We ran r²SCAN on Cs$_2$Cu$_3$SnF$_{12}$ (P2$_1$/c, monoclinic) and found that its gap slope with pressure is -10.1 meV/GPa, its calculated gap slope with log volume is 0.32 eV, its calculated least direct gap slope with log volume is 0.34 eV, its log moment slope with log volume is -0.06 and its hydrostatic bulk modulus is 32.0 GPa.

We ran r²SCAN on Dy$_3$WO$_6$(BO$_3$) (P6$_3$, hexagonal) (remark: 4f levels left out) and found that its gap slope with pressure is 6.7 meV/GPa, its calculated gap slope with log volume is -0.91 eV and its hydrostatic bulk modulus is 137 GPa.

When BaCo$_2$(PO$_4$)$_2$ (P2$_1$/c, monoclinic) is calculated with r2SCAN+U, the gap slope with pressure is -41.1 meV/GPa, the calculated gap slope with log volume is 2.54 eV, the calculated least direct gap slope with log volume is 2.34 eV, the log moment slope with log volume is 0.01 and the hydrostatic bulk modulus is 61.8 GPa.

When CaFe$_2$F$_{10}$ (Pc, monoclinic) is calculated with r2SCAN+U, the gap slope with pressure is 78.1 meV/GPa, the calculated gap slope with log volume is -1.50 eV, the calculated least direct gap slope with log volume is -1.64 eV, the log moment slope with log volume is 0.01 and the hydrostatic bulk modulus is 19.2 GPa.

When C$_{10}$H$_{22}$O$_4$SeSn$_2$ (P$\bar{1}$, triclinic) is calculated with r2SCAN+rVV10, the gap slope with pressure is -16.0 meV/GPa, the calculated gap slope with log volume is 0.19 eV, the calculated least direct gap slope with log volume is 0.17 eV and the hydrostatic bulk modulus is 11.8 GPa.

We ran r²SCAN on BaCdOS (P6$_3$mc, hexagonal) and found that its gap slope with pressure is 36.4 meV/GPa, its calculated gap slope with log volume is -2.00 eV, its calculated least direct gap slope with log volume is -2.00 eV and its hydrostatic bulk modulus is 54.8 GPa.

When Sr$_2$MgAs$_2$ (Cmc2$_1$, orthorhombic) is calculated with r2SCAN+rVV10, the gap slope with pressure is -24.3 meV/GPa, the calculated gap slope with log volume is 1.06 eV, the calculated least direct gap slope with log volume is -3.72 eV and the hydrostatic bulk modulus is 43.5 GPa.

We ran r2SCAN+U+rVV10 on FrVOCl$_4$ (C2, monoclinic) and found that its gap slope with pressure is -12.3 meV/GPa, its calculated gap slope with log volume is 0.16 eV, its calculated least direct gap slope with log volume is 0.14 eV and its hydrostatic bulk modulus is 12.8 GPa.

We ran r2SCAN+U on CuCrF$_5$ (C2/c, monoclinic) and found that its gap slope with pressure is 33.4 meV/GPa, its calculated gap slope with log volume is -2.51 eV, its calculated least direct gap slope with log volume is -2.51 eV, its log moment slope with log volume is 0.03 and its hydrostatic bulk modulus is 75.1 GPa.

When Zn3SeS2 (Cc) is calculated with r²SCAN, the gap slope with pressure is 61.6 meV/GPa, the calculated gap slope with log volume is -4.54 eV, the calculated least direct gap slope with log volume is -4.54 eV and the hydrostatic bulk modulus is 73.7 GPa.

We ran r²SCAN on CaHf4N6 (Cmcm) and found that its gap slope with pressure is -13.8 meV/GPa, its calculated gap slope with log volume is 2.66 eV, its calculated least direct gap slope with log volume is 2.66 eV and its hydrostatic bulk modulus is 193 GPa.

We ran r²SCAN on K$_6$Na$_{14}$ZnTl$_{18}$ (Pm$\bar{3}$, cubic) and found that its gap slope with pressure is -2.2 meV/GPa, its calculated gap slope with log volume is 0.04 eV, its calculated least direct gap slope with log volume is -0.25 eV and its hydrostatic bulk modulus is 19.1 GPa.